DFT results

Task: estimate the DFT-r2SCAN result for Ca6N3H2 [C2/m].
Answer: E_hull 17 meV/atom, cohesion energy 3.78 eV/atom and crystallographic density D_x 2.41 g/cm^3

Task: estimate the r2SCAN with HSE06 band edges result for barium-site neodymium (Nd_Ba) in Ba2Sn3O8 [C2/m] (defect formation energy minimized over growth conditions) (remark: further charges may be stable).
Answer: defect formation energy at mid-gap -0.42 eV

Q: What does r2SCAN with spin–orbit coupling give for electrons as charge carriers in Sr3Al2Sn2 [Immm] (remark: The undoped crystal's own electrons and holes change the coefficient by 10 μV/K or more up to 10²¹ per cm³ at 300 K, up to 10²¹ at 600 K and up to 10²¹ at 900 K, and the second set's often at heavier doping and lower temperature too. Those values hang on the overlap, and on giving electrons and holes the same relaxation time. r2SCAN can close a real gap. HSE06 gives these bands no gap)?
A: The max. power factor/τ (T = 300 K) is 0.046 ×10¹⁰ W/(m K² s).

Q: What does r2SCAN with spin–orbit coupling give for Gd2TeS2 [P-3m1]?
A: The Gd orbital moment for magnetization along the a axis is 0.018 μB and the Gd orbital moment for magnetization along [−0.06 −0.12 1] is 0.019 μB.

Task: estimate the r2SCAN+rVV10 result for Mg2SnBi [P4/mmm].
Answer: luminous transmittance of a 10 nm thick film 33 %

Task: estimate the DFT-r2SCAN result for Sc3IrAu2 [P4/mmm].
Answer: electric field gradient V_zz at Ir -3.95 ×10²¹ V/m², η_Q(Ir) 0.00, magnitude of e²qQ/h at the Ir site 77.9 MHz, highest-frequency Ir NQR line 38.9 MHz, electric field gradient V_zz at Au -0.93 ×10²¹ V/m² and η_Q(Au) 0.00

Task: estimate the r2SCAN+rVV10 result for Y8PtGe3Te4 [R-3m].
Answer: electric field gradient V_zz at Pt -6.51 ×10²¹ V/m² and η_Q(Pt) 0.00

Task: estimate the HSE06 with spin–orbit coupling result for hole carriers in 6H-silicon carbide [P6_3mc].
Answer: max. power factor/τ (T = 600 K) 32 ×10¹⁰ W/(m K² s) and max. power factor/τ (T = 900 K) 56 ×10¹⁰ W/(m K² s)

Q: What does r2SCAN+rVV10 shifted to the HSE06 gap give for RuOBrCl [Imm2]?
A: The real refractive index (589 nm) is 6.81.

Q: What does r2SCAN with HSE06 band edges give for aluminum-site germanium (Ge_Al) in α-aluminum fluoride (defect formation energy minimized over growth conditions)?
A: The defect formation energy at mid-gap is 0.44 eV.

Task: estimate the r2SCAN with HSE06 band edges result for zinc-site tungsten (W_Zn) in indium gallium zinc oxide (ZnInGaO4) [R3m] (defect formation energy minimized over growth conditions) (remark: further charges may be stable).
Answer: E_form at the VBM (q = +4) -8.76 eV and E_form at the VBM (q = +3) -6.52 eV

Q: What does r2SCAN+rVV10 give for Rb2BaUTe4 [P2/m]?
A: The average Bader charge of Rb is 0.78 e, the average Bader charge of Ba is 1.39 e, the average Bader charge of U is 1.83 e and the average Bader charge of Te is -1.20 e.

Task: estimate the r2SCAN+rVV10 result for Sr3As [R-3m].
Answer: electric field gradient V_zz at As 5.92 ×10²¹ V/m², η_Q(As) 0.00, magnitude of e²qQ/h at the As site 44.6 MHz and highest-frequency As NQR line 22.3 MHz

Q: What does DFT-r2SCAN give for KPtIO6 [P312]?
A: The root-mean-square displacement of oxygen along the c axis at 298 K is 0.107 Å and the O RMS displacement ⊥ c at 298 K is 0.088 Å.

Task: estimate the DFT-r2SCAN result for Ca3Ir4Sn4 [I-43m].
Answer: electric field gradient V_zz at Ir -7.22 ×10²¹ V/m² and η_Q(Ir) 0.00

Q: What does DFT-r2SCAN give for VGa [P4/mmm]?
A: The universal anisotropy is 2.5.